At the HSE06 level, Hf3O3N2 [Cmcm] shows an atomic volume of 14.0 Å^3/atom.
At the r²SCAN level, GaAl2P3 [Cc] shows a r2SCAN-calculated ε_inf of 7.96.
According to Meep, on r2SCAN with the gap of G0W0 from r2SCAN, TaTiSbO6 [P-1, No. 2] (gap: G0W0, wavelength: 365, pitch: 164, height: 292) has a flat-lens zone efficiency η under 365 nm illumination of 84.5 %.
At the r²SCAN level, Ni3Hf3Sb4 [I-43d, No. 220] shows a net magnetic moment μ of 0.00 μB/atom.
At the r²SCAN level, GaCdCuS3 [Cm, No. 8] shows a r2SCAN electron-phonon coupling constant λ at a doping of 0.05 holes per atom of 0.084, an ω_log (r2SCAN, 0.05 holes/atom) of 12.5 meV, a Tc (anisotropic, r2SCAN, 0.05 holes/atom) of 0.0 K and a superconducting Tc at 0.05 holes/atom (r2SCAN) of 0.0 K.
According to r²SCAN, a (010)-oriented surface of Ti3ScN4 [Cmmm, No. 65] has a surface energy per unit area of 1.45 J m-2.
According to r²SCAN, AlGeO3 [P-31m, No. 162] has a ρ_calc of 4.20 g/cm3, a formation energy ΔEcp relative to the most competing phases of 18 meV per atom and a crystal binding energy relative to isolated atoms of 5.64 eV atom⁻¹.
According to Boltzmann equation in r2SCAN, ZnTbSbO [P4/nmm, No. 129] has a r2SCAN BTE coherent share of κ_lat at 300 K of 5.58 %, a r2SCAN Boltzmann-transport lattice thermal conductivity anisotropy (highest/lowest direction) at 300 K of 2.14, a lowest directional κL at 300 K (r2SCAN, phonon BTE) of 1.53 W/(m·K), a mean phonon Γ/ω at 300 K (r2SCAN BTE) of 3.20 % and an average lattice thermal conductivity at 300 K (r2SCAN) of 2.7 W/(m·K).